Computed values

* Au-decorated Mo(110)–bcc Ta(110) coincidence interface, one solute atom per 0.63 nm², matched at 9:8 surface cells, rotated by 19.5°, Ta strained by 1.1% and 1.1%: r2SCAN (remark: this method missed its lab check; an idealized interface, with no sites tried inside the Ta; an atom of the conductor has entered the other material) Rice-Wang change in the work of separation per solute atom (negative if embrittling) (solute on the Ta fracture surface) -2.46 eV, change in the work of separation per area (solute on the Ta fracture surface) -0.62 J/m²
* clean titanium-terminated TiN(111) surface, etch step CH3F(g) → CH3 (on 3 Ti) + F (on 3 Ti) (CH3F breaking its C-F bond), 0.93 nm² cell: RPBE//r2SCAN+rVV10 (remark: not checked against measurements; its electronic state is in doubt; r2SCAN+rVV10's magnetism here may be an artefact) activation barrier (from the adsorbed state) 0.37 eV, transition-state energy (relative to the separated reactants) 0.35 eV, reverse barrier 3.97 eV
* amorphous GaZnO_x (Ga/Zn = 5/1), Ga atom (bonded to 4 O; 3.46 Å from the defect) at an O vacancy holding one H (charge +1; as H on metal; the missing O was bonded to 3 Ga; nearest metals Ga at 1.7 Å, Ga at 1.8 Å, Ga at 2.6 Å, Ga at 3.3 Å and Ga at 3.4 Å): LAK on r2SCAN geometries (remark: such values missed their lab check; a learned potential made the glass; includes a lasting rearrangement of the glass) quadrupole coupling C_Q of ⁷¹Ga -13.2 MHz
* HfZrO4 (Pc), F on O's site next to Ti on Hf's site, polar orthorhombic phase, Hf and Zr in alternate (001) planes, charge +2, spin 1/2, on the O site with 1 Hf and 2 Zr at a mean 2.11 Å, about C1 symmetry, nucleus: O with 1 Ti at 1.88 Å, 1 Zr at 2.28 Å and 1 Hf at 2.53 Å, 2.22 Å from the atom with the most spin: r2SCAN on HSE06 geometries (remark: in a test radical the isotropic part was over 25% off the all-electron value) isotropic ¹⁷O hyperfine coupling a -68.1 MHz, axial ¹⁷O hyperfine coupling b (A∥ = a + 2b) -62.3 MHz
* Zr(NEtMe)4 adsorbed on a free monolayer of WS2, coverage 0.72 per nm², intact: RPBE-D3//r2SCAN+rVV10 (remark: not checked against measurements) adsorption energy (negative if bound) -1.01 eV
* amorphous GaZnO_x (Ga/Zn = 2/1), O atom (bonded to 2 Ga and 1 Zn; 2.60 Å from the defect) at interstitial H (charge -1; as a hydroxyl; nearest metals Zn at 2.4 Å, Ga at 2.4 Å, Ga at 2.4 Å, Zn at 2.5 Å and Ga at 2.6 Å): r2SCAN (remark: such values missed their lab check; a learned potential made the glass; metals trap two of the electrons; includes a lasting rearrangement of the glass) quadrupole coupling C_Q of ¹⁷O 4.96 MHz, field-gradient asymmetry η 0.26
* subsurface O interstitial in Ir(100), 1.7 O atoms/nm², most stable site 2.15 to 4.3 Å deep: rev-vdW-DF2 (remark: the real surface reconstructs, unlike this one) height of O above the clean surface's top atoms -2.71 Å, distance from O to the nearest Ir 1.96 Å, Bader charge of O -0.85 e
* Zn3MgSe4 (No. 215), I-for-Se substitution (I(Se)), an ordered alloy: DD-RSH-CAM + a hydrogenic model with r2SCAN's band mass (remark: this method missed its lab check) transition level above valence band (+1/0) 3.34 eV, transition level below conduction band (+1/0) 0.03 eV
* m-zirconium oxide, Co-for-Zr substitution (Co(Zr)), charge -2, spin 3/2, about C1 symmetry, nucleus: Zr with 7 O at 1.97 to 2.34 Å, 3.85 Å from the atom with the most spin: HSE06 (remark: hardly checked against measurements for such a metal; the isotropic part is numerically unsure by about 3 MHz; the isotropic part lacks core polarization) isotropic ⁹¹Zr hyperfine coupling a -2.00 MHz
* α-quartz SiO2 (P3221), Ge on Si's site next to Zr on Si's site, net spin 0 μB at charge 0 and 1 μB at charge -1: DD-r2SCAN (remark: the same atoms are lower as another defect; the pair isn't bound at some charges; one vibration describes it poorly; from an extrapolated curve; such values missed their lab check) Huang Rhys factor (charge -1, from the geometry of charge 0) 150
* anatase (titania), missing Ti atom (v(Ti)), net spin 1 μB at charge -1 and 0 μB at charge -2, in a metastable form at charge -1: HSE06 (remark: one charge is never the lowest (negative U)) mass-weighted displacement ΔQ between the charge states (-1/-2) 4.18 amu^½ Å, largest displacement of an atom between the charge states (-1/-2) 0.56 Å
* osmium (No. 194), Re substituting for Os at the I2 intrinsic stacking fault on (0001): r2SCAN (remark: not checked against measurements) segregation energy (on the site nearest the fault plane, negative if bound) 0.053 eV, segregation energy (on the lowest site near the fault, negative if bound) -0.011 eV
* baddeleyite-type hafnium dioxide, complex formed by a Si-for-Hf substitution and a Li interstitial defect (Si(Hf)–Li(i)), charge 0, spin 1/2, about C1 symmetry, nucleus: O with 1 Li at 1.90 Å and 3 Hf at 2.12 to 2.21 Å, 2.73 Å from the atom with the most spin: DD-PBE0 on HSE06 geometries (remark: this charge is never the stable one) isotropic ¹⁷O hyperfine coupling a -20.1 MHz, axial ¹⁷O hyperfine coupling b (A∥ = a + 2b) -4.54 MHz, quadrupole coupling eQVzz/h of ¹⁷O 1.03 MHz, net spin on the atom (in its Voronoi cell) 0.034 electrons
* pristine CoSi2(111) terminated by a complete Si–Co–Si triple layer, Cl atom (bonded to Si of the surface; one of 2 alike) of reacted PCl3 (split into P (on Co and Si), 2 × Cl (on Si) and Cl (on Co and Si)), coverage 0.91 per nm²: RPBE ΔSCF on r2SCAN+rVV10 geometries (remark: not checked against measurements; other products may be lower) core-level Cl 2p3/2 binding-energy shift (relative to Cl bonded to P in gaseous PCl3, after adding the adsorbate-free surface's work function) -2.86 eV
* substitutional hydrogen on an oxygen site, H_O, in amorphous gallium tin zinc oxide (Ga:Sn:Zn = 1:2:4), charge 0, with H bonded to Zn at 1.71 Å, Zn at 1.72 Å, and 2.67 Å from the nearest O: r2SCAN (remark: a learned potential made the glass) Bader charge of H -0.44 e
* gaseous In(OH), name: hydroxoindium: binary-encounter-Bethe (BEB) theory on G0W0 levels//ωB97X-D3(BJ) (remark: not checked against measurements) total electron-impact ionization cross section at 10 eV 0.135 Å², total electron-impact ionization cross section at 12 eV 0.621 Å², total electron-impact ionization cross section at 15 eV 1.51 Å², total electron-impact ionization cross section at 20 eV 2.81 Å², total electron-impact ionization cross section at 30 eV 4.54 Å², total electron-impact ionization cross section at 50 eV 6.24 Å²
* clean Ge(100)-p(2×2) with buckled dimers, O atom (bonded to O, and to Ge of the surface; one of 2 alike) of intact adsorbed O3, coverage 0.78 per nm²: r2SCAN ΔSCF on r2SCAN+rVV10 geometries (remark: at best metastable, as a reacted form is lower; less sure, as electrons probably drifted into a level that the hole pulls down) core-level O 1s binding energy (from the vacuum level of the adsorbate-free surface, calibrated to one measured line) 536.05 eV
* PdSi (Pnma), Cl on Si's site: RPBE (remark: not checked against measurements; a lower pair with a displaced host atom isn't counted) formation energy relative to that of Cl's most stable site (extreme Si-rich limit, where a native defect costs no energy) 0.50 eV
* Si0.5Ge0.5(100)-(2×1), with one Cl on each dimer atom, N atom (bonded to 2 C, and to Ge of the surface) of intact adsorbed pyridine, coverage 0.82 per nm²: PBEsol ΔSCF on r2SCAN+rVV10 geometries (remark: one random arrangement of the alloy; a bond of the surface opens; less sure, as electrons probably drifted into a level that the hole pulls down) core-level N 1s binding energy (from the vacuum level of the adsorbate-free surface, calibrated to one measured line) 406.20 eV
* H at an interstitial site in amorphous In-Ti oxide (In:Ti = 5:1 at. ratio), charge -1, with H bonded to In at 1.75 Å, In at 2.14 Å, and 2.20 Å from the nearest O: r2SCAN (remark: a learned potential made the glass; this method's wavenumbers just missed their lab check) highest harmonic wavenumber of H 1702 cm-1, Bader charge of H -0.42 e
* OsSc3C4 (No. 71): RPBE (remark: not checked against measurements; the phonons aren't converged; the lattice has imaginary phonons at 295 K in one or more functionals) product ρλ of resistivity and mean free path (constant mean free path, along a) 28.9 ×10⁻¹⁶ Ω m², product ρλ of resistivity and mean free path (constant mean free path, along b) 8.73 ×10⁻¹⁶ Ω m², product ρλ of resistivity and mean free path (constant mean free path, along c) 50.1 ×10⁻¹⁶ Ω m², product ρλ of resistivity and mean free path (constant mean free path, averaged over directions) 17.7 ×10⁻¹⁶ Ω m²
* monoclinic (P21/c) Hf0.5Zr0.5O2 with Ba on 3.12% of the cation sites and W on 3.12% of the cation sites, stress-free, one quasi-random Hf15Zr15BaWO64 cell: r2SCAN+rVV10 effective coordination number of Ba 6.6, mean bond length of Ba 2.477 Å, effective coordination number of Hf 6.7, mean bond length of Hf 2.129 Å, effective coordination number of Zr 6.7, mean bond length of Zr 2.142 Å
* fluorinated β-Ga2O3(010), with 11.6 F per nm², ligand transfer F* + BCl3 → Cl* + BFCl2, which hands Cl to a top Ga atom (originally bonded to 3 F and 2 O), 1.37 nm² cell: RPBE//r2SCAN+rVV10 (remark: not checked against measurements; the ligand ends on another atom; the surface is metastable, as it has a lower form) reaction energy (from the most strongly bound state found to the separated products) -0.38 eV
* diamond cubic Si (Fd-3m), Sn on Si's site next to interstitial Cu, net spin 0 μB at charge +1 and 1 μB at charge 0: HSE06 (remark: depends on the cell's size; such barriers missed their lab check, and real ones can be far lower) Marcus capture barrier (electron capture at charge +1) 0.15 eV